GGA-PBEsol predicts that SnGeSi$_2$O$_8$ (space group No. 65) (20 GPa) has an average electron effective mass of 0.35 m_0.

LDA+U predicts that LaCo3B4O12 (space group R32) (+3% biaxial strain in the (0001) plane) has an average electron effective mass of 2.22 m_0.

GGA-PBE predicts that Ti$_2$N$_2$Se (space group No. 36) has an average electron effective mass of 0.90 m_0.

r²SCAN predicts that TaSbO$_5$ (space group No. 26) has an average electron effective mass of 0.48 m_0.

GGA-PBEsol gives CsInHf$_2$O$_6$ (space group No. 123) (9 GPa) an average electron effective mass of 0.27 m_0.

GGA-PBE gives PbFCl-type yttrium oxychloride an average electron effective mass of 0.58 m_0.

GLLB-SC gives a nanosheet of Ga4TeSeS2 an average electron effective mass of 0.24 m_0.

PBE+D3(BJ) gives SnCSi$_2$O$_8$ (space group No. 5) an average electron effective mass of 0.68 m_0.